Calculations on RbPbTiCl6 (P1) with r2SCAN+U+rVV10 yield a titanium site moment of 0.82 Bohr magnetons.
Calculations on RbK2TiCl6 (P1) with r2SCAN+U+rVV10 yield a titanium site moment of 0.84 Bohr magnetons.
With r2SCAN+U+rVV10, we obtain for VCaRbBr₆ (No. 149) a vanadium site moment of 1.86 Bohr magnetons.
With DFT-r2SCAN, we obtain for PtCo₃ (No. 12) a platinum site moment of 0.36 Bohr magnetons.